Computed values

compound & case & theory & remark & Ga 1s binding energy shift in the initial-state approximation, relative to the Ga mean in the pristine film [eV] & initial-state Ga 1s core-level binding energy shift relative to the same atom in the defect-free structure [eV] \\
\hline
amorphous In-Ga-Zn oxide (In:Ga:Zn = 3:1:1) & Ga atom (bonded to 4 O; 3.88 Å from the defect) at interstitial H (charge -1; as a hydroxyl; nearest metals Zn at 2.5 Å, Ga at 2.7 Å, In at 2.7 Å, Zn at 2.7 Å and In at 2.9 Å) & r2SCAN & not checked against measurements; a learned potential made the glass; it may ionize in a larger cell; metals trap two of the electrons, and in HSE06 such forms are almost never as stable as charge +1; without the cell's charged background, about 0.2 eV higher per unit of positive charge; with the core hole its sign may differ & 0.05 & -0.13 \\
amorphous In-Ga-O with In:Ga = 1:5 & Ga atom (bonded to 5 O; 3.40 Å from the defect) at interstitial H (charge -1; as a hydroxyl; nearest metals Ga at 2.3 Å, Ga at 2.8 Å, Ga at 2.8 Å, Ga at 2.8 Å and Ga at 3.2 Å) & r2SCAN & not checked against measurements; a learned potential made the glass; the structure isn't a minimum in HSE06; metals trap two of the electrons, and in HSE06 such forms are almost never as stable as charge +1; without the cell's charged background, about 0.2 eV higher per unit of positive charge; with the core hole its sign may differ & -0.26 & -0.02 \\
Ga$_2$O$_3$ (amorphous) & Ga atom (bonded to 5 O; to 6 O without the defect; 3.03 Å from the defect) at interstitial H (charge -1; as a hydroxyl; nearest metals Ga at 2.4 Å, Ga at 2.5 Å, Ga at 2.6 Å, Ga at 2.6 Å and Ga at 2.9 Å) & r2SCAN & not checked against measurements; a learned potential made the glass; metals trap two of the electrons; includes a lasting rearrangement of the glass; without the cell's charged background, about 0.2 eV higher per unit of positive charge; with the core hole its sign may differ & -0.42 & 0.19 \\
amorphous In-Ga-Zn oxide (In:Ga:Zn = 1:2:1) & Ga atom (bonded to 4 O; to 5 O without the defect; 3.73 Å from the defect) at interstitial H (charge -1; as a hydroxyl; nearest metals Zn at 2.5 Å, Ga at 2.5 Å, Ga at 2.6 Å, Zn at 2.9 Å and Ga at 3.1 Å) & r2SCAN & not checked against measurements; a learned potential made the glass; it may ionize in a larger cell; metals trap two of the electrons, and in HSE06 such forms are almost never as stable as charge +1; includes a lasting rearrangement of the glass; without the cell's charged background, about 0.2 eV higher per unit of positive charge; with the core hole its sign may differ & 0.15 & -0.12 \\
amorphous In-Ga-O with In:Ga = 1:2 & Ga atom (bonded to 5 O; to 4 O without the defect; 2.69 Å from the defect) at an O vacancy holding one H (charge +1; as H on metal; the missing O was bonded to 3 Ga; nearest metals Ga at 1.9 Å, Ga at 2.3 Å, Ga at 2.7 Å, Ga at 2.9 Å and Ga at 2.9 Å) & r2SCAN & not checked against measurements; a learned potential made the glass; without the cell's charged background, about 0.2 eV higher per unit of positive charge; with the core hole its sign may differ & 0.84 & 0.41 \\
amorphous In-Ga-O with In:Ga = 1:1 & Ga atom (bonded to 5 O; to 4 O without the defect; 3.53 Å from the defect) at an O vacancy (charge +2; the missing O was bonded to 1 In and 2 Ga; nearest metals In at 2.4 Å, Ga at 2.9 Å, In at 3.3 Å, Ga at 3.4 Å and Ga at 3.5 Å) & r2SCAN & not checked against measurements; a learned potential made the glass; includes a lasting rearrangement of the glass; without the cell's charged background, about 0.2 eV higher per unit of positive charge; with the core hole its sign may differ & 0.37 & -0.05 \\
a-In–Ga–Zn–O with cation ratio In:Ga:Zn = 1:4:1 & Ga atom (bonded to 4 O; 3.81 Å from the defect) at an O vacancy holding one H (charge -1; as H on metal; the missing O was bonded to 1 In and 2 Ga; nearest metals Ga at 1.8 Å, Ga at 2.0 Å, In at 2.5 Å, Zn at 3.3 Å and Ga at 3.4 Å) & r2SCAN & not checked against measurements; a learned potential made the glass; it may ionize in a larger cell; metals trap two of the electrons, and in HSE06 such forms are almost never as stable as charge +1; without the cell's charged background, about 0.2 eV higher per unit of positive charge; with the core hole its sign may differ & 0.01 & 0.04 \\
amorphous Ga-Zn oxide (Ga:Zn = 2:1) & Ga atom (bonded to 5 O; 3.03 Å from the defect) at interstitial H (charge -1; as a hydroxyl; nearest metals Ga at 2.5 Å, Ga at 2.5 Å, Ga at 2.6 Å, Ga at 3.0 Å and Ga at 3.1 Å) & r2SCAN & not checked against measurements; a learned potential made the glass; metals trap two of the electrons; includes a lasting rearrangement of the glass; without the cell's charged background, about 0.2 eV higher per unit of positive charge; with the core hole its sign may differ & 0.05 & -0.09 \\
a-In–Ga–Zn–O with cation ratio In:Ga:Zn = 2:3:1 & Ga atom (bonded to 4 O; 2.69 Å from the defect) at interstitial H (charge -1; as H on metal; nearest metals Ga at 1.7 Å, Zn at 1.8 Å, Ga at 2.7 Å, Ga at 3.1 Å and In at 3.2 Å) & r2SCAN & not checked against measurements; a learned potential made the glass; usually not the lowest form at this charge; without the cell's charged background, about 0.2 eV higher per unit of positive charge; with the core hole its sign may differ & 0.19 & 0.12 \\
amorphous Ga-Zn-O with Ga:Zn = 5:1 & Ga atom (bonded to 4 O; 3.38 Å from the defect) at an O vacancy holding one H (charge +1; as H on metal; the missing O was bonded to 3 Ga; nearest metals Ga at 1.9 Å, Ga at 2.0 Å, Ga at 2.3 Å, Ga at 3.4 Å and Ga at 3.4 Å) & r2SCAN & not checked against measurements; a learned potential made the glass; without the cell's charged background, about 0.2 eV higher per unit of positive charge; with the core hole its sign may differ & 0.09 & 0.10 \\